Calculations on the loss of one Cl atom from adsorbed SiH2Cl2 to the Mo(321) surface, leaving SiH2Cl* and Cl* with harmonic transition-state theory on rev-vdW-DF2 (remark: this method missed its lab check on barriers; it probably has a faster way to split; the saddle is mainly another motion than the bond's breaking; further bonds break past the saddle) yield a log₁₀ of the forward rate constant k_f (s⁻¹) at 200 °C of 12.6, a log₁₀ of the forward rate constant k_f (s⁻¹) at 300 °C of 12.6, a log₁₀ of the forward rate constant k_f (s⁻¹) at 400 °C of 12.7, a log10 of the backward rate constant in site⁻¹ s⁻¹ at 300 °C and unit coverages of -17.5 and a log10 of the reaction probability per incident gas molecule at 300 °C of 0.0.
With harmonic transition-state theory on RPBE//rev-vdW-DF2, we obtain for acac* + CH3OH* → Hacac* + CH3O* on Ru(10-11) (Hacac: acetylacetone (enol), acac: acetylacetonate) a log₁₀(k_1/s⁻¹), forward step, per site with θ = 1 for each adsorbed reactant, T = 200 °C of 7.0, a log₁₀(k_1/s⁻¹), forward step, per site with θ = 1 for each adsorbed reactant, T = 300 °C of 7.9, a log₁₀(k_1/s⁻¹), forward step, per site with θ = 1 for each adsorbed reactant, T = 400 °C of 8.6 and a log10 of the backward rate constant in site⁻¹ s⁻¹ at 300 °C and unit coverages of 8.8.